{"compound": "sapphire (Al₂O₃)", "system": "Pt replacing Al, spin state with total moment 2 μB for defect charge -1 and 1 μB for defect charge -2", "method": "HISS + one-dimensional multiphonon theory with HSE06 coupling", "remark": "one charge is never the lowest (negative U); from an extrapolated curve; other routes probably dominate; such values missed their lab check badly, and real capture can be far faster", "direct multiphonon capture cross-section at 300 K (electron capture at charge -1) [cm²]": 4.8e-19}
{"compound": "monoclinic Ga₂O₃", "system": "In replacing Ga next to a missing O atom, charge +1, spin 1/2, on the Ga site with 4 O at a mean 1.84 Å and the O site with 3 Ga at a mean 1.91 Å, about Cs symmetry, nucleus: O with 3 Ga at 1.85 to 1.90 Å, 3.37 Å from the atom with the most spin, mean of 2 alike", "method": "hybrid DFT (HSE06)", "remark": "this charge is never the stable one", "principal ¹⁷O hyperfine value (smallest in size) [MHz]": -14.2, "principal ¹⁷O hyperfine value (middle in size) [MHz]": -14.3, "principal ¹⁷O hyperfine value (largest in size) [MHz]": -23.3, "core-polarization part of the isotropic ¹⁷O hyperfine coupling [MHz]": 2.02}
{"compound": "bare Cu(100)", "system": "surface Cu atom (bonded to 8 Cu, and to Si of the adsorbate; level with the adsorbate-free surface's top heavy atom) beside reacted SiCl4 (split into Cl3Si (on Cu) and Cl (on Cu)), coverage 0.99 per nm²", "method": "PBEsol ΔSCF on r2SCAN+rVV10 geometries", "remark": "its lab check passed, but had no case like this; other products may be lower", "core-level Cu 2p3/2 binding energy (from the Fermi level, calibrated to one measured line) [eV]": 933.14, "core-level Cu 2p3/2 binding-energy shift (relative to the substrate's own line) [eV]": 0.33}
{"compound": "wurtzite GaN", "space_group": "No. 186", "system": "In replacing Ga next to Mg replacing Ga, q = -1", "method": "DFT (r2SCAN)", "Bader charge of N (one atom 1.3 Å from the defect's centre) [e]": -1.70, "Bader charge of N (one atom 2.2 Å from the defect's centre) [e]": -1.73, "Bader charge of N (mean over 2 atoms 2.7 Å from the defect's centre) [e]": -1.61, "Bader charge of Ga (mean over 4 atoms 2.8 Å from the defect's centre) [e]": 1.61, "Bader charge of N (mean over 2 atoms 3.2 Å from the defect's centre) [e]": -1.72, "Bader charge of Ga (one atom 3.5 Å from the defect's centre) [e]": 1.61}
{"compound": "a single Al adatom on Ag(110)", "method": "RPBE", "remark": "the same calculation in r2SCAN+rVV10 missed its lab check on metal adatoms", "adsorption energy from the free atom (negative if bound) [eV]": -2.788}
{"compound": "wurtzite BeO", "space_group": "P63mc", "system": "Li on Be's site next to Li on Be's site, in its lowest form at each charge", "method": "hybrid DFT (HSE06)", "remark": "not checked against measurements", "transition level above valence band (+1/0) [eV]": 0.25, "pressure coefficient of the transition level's height above the valence band (+1/0) [meV/GPa]": -4, "pressure coefficient of the transition level's depth below the conduction band (+1/0) [meV/GPa]": 54}
{"compound": "clean Mo(110)", "system": "C atom (bonded to O and Co, and to 3 Mo of the surface; one of 4 alike) of intact adsorbed dicobalt hexacarbonyl tert-butylacetylene, 0.65 nm⁻² coverage", "method": "RPBE ΔSCF on r2SCAN+rVV10 geometries", "remark": "not checked against measurements; partly dissociated, with a bond stretched by over 18%", "core-level C 1s binding-energy shift (relative to C bonded to O and Co in gaseous CCTBA, a mean over 6 such atoms, after adding the adsorbate-free surface's work function) [eV]": -3.79}
{"compound": "cubic Y₂O₃", "space_group": "No. 206", "system": "Al replacing Y next to H in an interstitial position, charge state 0, total spin 1/2, Y site with CN = 6 (avg. Y–O 2.28 Å), point group ≈ C1", "method": "PBEsol on HSE06 geometries", "remark": "this charge is never the stable one", "net spin on all the Al atoms [electrons]": 0.00, "net spin on all the H atoms [electrons]": 0.49, "net spin on all the O atoms [electrons]": 0.47, "net spin on all the Y atoms [electrons]": 0.04}
{"compound": "amorphous indium gallium zinc oxide with an atomic ratio of In:Ga:Zn = 2:3:1", "system": "O atom (bonded to 1 In and 2 Ga at 1.80 to 2.10 Å), defect-free, melt-quenched sample 6", "method": "DFT (r2SCAN)", "remark": "such values missed their lab check; a learned potential made the glass", "quadrupole coupling C_Q of ¹⁷O [MHz]": 4.70, "field-gradient asymmetry η": 0.45}
{"compound": "reaction Cu(acac)2* + H* → Cu(acac)* + Hacac* on Al-terminated θ-CuAl2(001) precovered with 16.4 H per nm²", "system": "1.83 nm² cell, Hacac: acetylacetone (enol), acac: acetylacetonate", "method": "harmonic transition-state theory on RPBE//rev-vdW-DF2", "remark": "the surface itself rearranges; the layer rearranges into a higher form than its reference, and a lower one may exist; may include a further rebuilding of the surface; only an estimate, as no saddle converged; may be too fast, as any rise to the separated fragments isn't counted; further bonds break past the saddle", "log10 of the forward rate constant in s⁻¹ (200 °C, per site at unit coverages)": -5.9, "log10 of the forward rate constant in s⁻¹ (300 °C, per site at unit coverages)": -2.5, "log10 of the forward rate constant in s⁻¹ (400 °C, per site at unit coverages)": -0.1}
{"compound": "rearranged form of amorphous Si3N4 with F and NH", "system": "one impact of a neutral 25 eV Br atom, incident along the normal, on a line that passes 1.77 Å from H 0.7 Å above the top and 1.30 Å from N at the top, slab at 0 K, at the moment of the greatest force on the projectile", "method": "PBEsol on r2SCAN geometries", "remark": "not checked against measurements; one trajectory, not a mean; a learned potential made the glass", "potential energy (relative to the slab at rest and the projectile far away) [eV]": 8.94}
{"compound": "cubic In₂O₃", "system": "Ti replacing In next to Zn replacing In, S = 1/2 center of charge +1 and roughly C1 symmetry, on one In site coordinated by 6 O at 2.19 Å on average and another by 6 O at 2.19 Å on average", "method": "hybrid DFT (HSE06)", "remark": "a lower, rearranged state exists", "net spin on all the In atoms [electrons]": -0.03, "net spin on all the O atoms [electrons]": 1.02, "net spin on all the Ti atoms [electrons]": 0.00, "net spin on all the Zn atoms [electrons]": 0.00}
{"compound": "CaCuSn", "space_group": "No. 44", "system": "geometry optimized at the r²SCAN level, axis convention a < c < b", "method": "LAK + Boltzmann transport with a constant mean free path", "remark": "the same calculation in r2SCAN missed its lab check; so anisotropic that a polycrystal's value can lie far from the mean", "apparent carrier density from the size of the mean Hall coefficient at 295 K [×10²² cm⁻³]": 1.34, "Hall mobility at 295 K per nm of mean free path [cm²/(V s)]": 1.74}
{"compound": "amorphous indium gallium zinc oxide with an atomic ratio of In:Ga:Zn = 2:1:3", "system": "O atom (bonded to 2 In and 2 Zn; 2.17 Å from the defect) at an O vacancy holding two H (charge +2; as one H on metal and a hydroxyl; the missing O was bonded to 4 In; nearest metals In at 2.2 Å, In at 2.2 Å, In at 2.5 Å, Zn at 3.0 Å and In at 3.1 Å)", "method": "DFT (r2SCAN)", "remark": "not checked against measurements; a learned potential made the glass; includes a lasting rearrangement of the glass; without the cell's charged background, about 0.2 eV higher per unit of positive charge; with the core hole its sign may differ", "initial-state O 1s binding-energy shift (relative to its element's mean in the defect-free film) [eV]": 0.04, "initial-state O 1s binding-energy shift (relative to the same atom without the defect) [eV]": 0.32}
{"compound": "amorphous oxide of Ga and Zn in the atomic ratio 1:5", "system": "Zn atom (bonded to 4 O; to 5 O without the defect; 2.70 Å from the defect) at an O vacancy holding two H (charge 0; as two H on metals; the missing O was bonded to 1 Ga and 3 Zn; nearest metals Ga at 1.8 Å, Zn at 2.0 Å, Zn at 2.7 Å, Zn at 2.8 Å and Zn at 3.1 Å)", "method": "LAK on r2SCAN geometries", "remark": "such values missed their lab check; a learned potential made the glass", "quadrupole coupling C_Q of ⁶⁷Zn [MHz]": 29.0}
{"compound": "(100) surface of Si₀.₅Ge₀.₅ in the 2×1 reconstruction with one H at each end of every dimer", "system": "etch step (*Ge)(*Si)GeH2 + H(g) → (*Ge)GeH3 + *Si• (H• breaking the Ge-Si back bond, from the Ge side; once the site has reacted with 1 H2), at a site with one Ge that starts bonded to H at 1.53, H at 1.54, Si at 2.39 and Ge at 2.43 Å, whose 2.39 Å bond breaks, 1.22 nm² cell", "method": "HSE06-D3(BJ)//r2SCAN+rVV10 with a ωB97M-V cluster correction", "remark": "not checked against measurements; one random arrangement of the alloy", "reaction energy (from the separated reactants to the product) [eV]": -0.92}
{"compound": "HfS₂ in space group P-3m1 doped to 1.7×10²¹ cm⁻³ with V on the Hf sublattice (11.1% of sites)", "system": "bulk layered structure, periodically repeated neutral impurities, r2SCAN+rVV10 lattice of the pure host, spin-orbit coupling not included", "method": "TASK on r2SCAN+rVV10 geometries", "remark": "not checked against measurements", "calculated change in the band gap on doping (between the host-like band edges) [eV]": -0.041}
{"compound": "Ni_Ti in the outermost atomic layer of Ti(0001)", "method": "RPBE on rescaled rev-vdW-DF2 geometries", "remark": "the same calculation in rev-vdW-DF2 missed its lab check on pure metals; magnetic, but relaxed without spin", "substitution energy (Ni taken from ferromagnetic solid Ni, Ti returned to solid Ti) [eV]": -0.65, "segregation energy (from the like site 4.5 Å deep, negative if this site is favored) [eV]": -0.50}
{"compound": "HI dissociation (HI* → H* + I*) on Co/Si-terminated CoSi(100) carrying 6.0 preadsorbed I per square nanometre", "system": "simulation cell of 1.17 nm² in the surface plane", "method": "r2SCAN+rVV10//rev-vdW-DF2", "remark": "not checked against measurements; the slab's lower magnetic state isn't used", "reaction energy (each species adsorbed separately) [eV]": -0.17}
{"compound": "gaseous BHCl", "system": "name: chlorohydridoboron", "method": "binary-encounter-Bethe (BEB) theory on G0W0 levels//ωB97X-D3(BJ)", "remark": "not checked against measurements", "total electron-impact ionization cross section at 10 eV [Å²]": 0.114, "total electron-impact ionization cross section at 12 eV [Å²]": 0.319, "total electron-impact ionization cross section at 15 eV [Å²]": 0.877, "total electron-impact ionization cross section at 20 eV [Å²]": 2.29, "total electron-impact ionization cross section at 30 eV [Å²]": 4.19, "total electron-impact ionization cross section at 50 eV [Å²]": 5.60}
{"compound": "amorphous In-Ga-Zn oxide (In:Ga:Zn = 1:1:4)", "system": "Zn atom (bonded to 4 O; to 5 O without the defect; 2.28 Å from the defect) at an O vacancy (charge +2; the missing O was bonded to 1 In, 1 Ga and 2 Zn; nearest metals Zn at 2.1 Å, Zn at 2.3 Å, Ga at 2.3 Å, In at 2.6 Å and Ga at 2.9 Å)", "method": "HSE06 on r2SCAN geometries", "remark": "such values missed their lab check; a learned potential made the glass", "quadrupole coupling C_Q of ⁶⁷Zn [MHz]": 15.8}
{"compound": "H/Si(110) (H-capped everywhere but the reacting site)", "system": "band of the O-H stretch of OH bonded to Si (one mode per cell) at the reacting site after the step H2O(g) → OH* + H* (at two bonded surface atoms (bare Si and bare Si)), lateral cell size 1.3 nm²", "method": "DFT (PBEsol)", "remark": "not checked against measurements; the product may have lower forms; rough, from few k-points", "infrared intensity (per cell, summed over both in-plane directions) [km/mol]": 590}
{"compound": "Ti₅Si₃", "space_group": "No. 193", "system": "Cr replacing Si", "method": "RPBE on r2SCAN geometries", "magnetic moment of Cr [μB]": 0.78}
{"compound": "a single Sn adatom on θ-TaN(0001), with a full layer of NH in the places of the next N", "method": "RPBE", "remark": "the same calculation in r2SCAN+rVV10 missed its lab check on barriers; an idealized termination", "hopping diffusion barrier in the easiest direction [eV]": 0.383}